HSE06 on r²SCAN geometries run on a-InGaZnO₄, O atom (bonded to 2 In and 1 Ga; 3.30 Å from the defect) at an O vacancy with one H 4.1 Å away (charge -1; as H on metal; the missing O was bonded to 2 Ga and 1 Zn; the metals nearest to the vacant site are In at 2.0 Å, In at 2.1 Å, In at 2.4 Å, Ga at 2.8 Å and Ga at 3.5 Å) (remark: such values missed their lab check; a learned potential made the glass; it may ionize in a larger cell; metals trap two of the electrons, and in HSE06 such forms are almost never as stable as charge +1) finished: ¹⁷O quadrupolar coupling constant C_Q = 5.55 MHz
r²SCAN run on amorphous oxide with a metal composition of In:Ga:Zn = 2:1:3, O atom (bonded to 4 Zn; 3.69 Å from the defect) at interstitial H (charge +1; as a hydroxyl; nearest metals Zn at 2.3 Å, Zn at 2.5 Å, Zn at 2.5 Å, Zn at 2.6 Å and Ga at 2.8 Å) (remark: such values missed their lab check; a learned potential made the glass) finished: ¹⁷O quadrupolar coupling constant C_Q = -1.53 MHz, EFG tensor asymmetry = 0.70
HSE06 on r²SCAN geometries run on amorphous In-Ga-Zn oxide (In:Ga:Zn = 4:1:1), O atom (bonded to 4 In; to 3 In without the defect; 3.51 Å from the defect) at interstitial H (charge -1; as a hydroxyl; nearest metals Zn at 2.5 Å, In at 2.5 Å, In at 2.7 Å, In at 2.8 Å and In at 3.0 Å) (remark: such values missed their lab check; a learned potential made the glass; metals trap two of the electrons, and in HSE06 such forms are almost never as stable as charge +1; includes a lasting rearrangement of the glass) finished: ¹⁷O quadrupolar coupling constant C_Q = 3.45 MHz
LAK on r²SCAN geometries run on Ga-Zn-O in the amorphous phase (Ga:Zn at. ratio 1:2), O atom (bonded to 2 Ga and 1 Zn; 3.63 Å from the defect) at an O vacancy with one H 2.4 Å away (charge -1; as H on metal; the missing O was bonded to 1 Ga and 3 Zn; the metals nearest to the vacant site are Zn at 1.6 Å, Ga at 1.8 Å, Zn at 2.0 Å, Zn at 2.5 Å and Zn at 3.5 Å) (remark: such values missed their lab check; a learned potential made the glass; metals trap two of the electrons, and in HSE06 such forms are almost never as stable as charge +1) finished: ¹⁷O quadrupolar coupling constant C_Q = 5.36 MHz